## Al1 B1 Na2 O4 in I-4
SevenNet-l3i5 (machine-learned potential) results
remark: without LO-TO splitting
highest zone-center phonon: 892 cm-1

## Al1 Ba3 Si1 Sn2 in Imm2
PET-MAD-S 1.6 (machine-learned potential) results
bulk modulus: 34 GPa

## Ba1 Cu1 Sn2 in Cmcm
HSE06 hybrid DFT results
computed band gap: 0.0 eV

## Au1 Sc1 Sn1 in P-6m2
OFR2 results
computed band gap: 0.0 eV

## Ag1 In1 Zr1 in P-62m
DFT-LDA results
formation energy: -0.3 eV/atom

## FeCoPtNi in Pmmm, +0.5% biaxial strain in the (001) plane
PET-OMat-S (machine-learned potential) results
energy relative to the unstrained cell: 0.527 meV/atom
mean in-plane stress, positive in tension: 1.344 GPa

## CdHg2ZnTe4 in I-4, +0.8% biaxial strain in the (001) plane
r2SCAN meta-GGA results
computed smallest direct gap: 0.364 eV

## Ba6 O15 Pd5 in R32
SevenNet-0 (machine-learned potential) results
volume: 16 Å³/atom

## Hg6 Mg1 Pb1 Se8 in Pm
PET-OMat-S (machine-learned potential) results
lowest optical phonon at the zone centre (negative if imaginary): 16.51 cm⁻¹

## Al3 Co2 Pt1 in Cmmm
DFT (PBEsol) results
computed band gap: 0.0 eV

## InGe2Te3 in Immm
DFT (PBEsol) results
volume: 27 Å³/atom

## As1 Cl2 H5 in Imm2
rev-vdW-DF2 results
lowest optical phonon at the zone centre (negative if imaginary): 33.93 cm⁻¹